| compound | functional | remark | result |
|---|---|---|---|
| P_S defect in freestanding single-layer 2H-MoS2 at +4% biaxial strain | rev-vdW-DF2 | not checked against measurements | formation energy when neutral (from black P and α-S) 1.68 eV |
| F_S defect in freestanding single-layer 2H-WS2 at +4% biaxial strain | rev-vdW-DF2 | a lower bound, as the guest's own compounds aren't counted; not checked against measurements | ΔE_f, neutral charge state, W-rich, F supplied by F2 gas -1.13 eV; ΔE_f, neutral charge state, S-rich, F supplied by F2 gas 0.04 eV |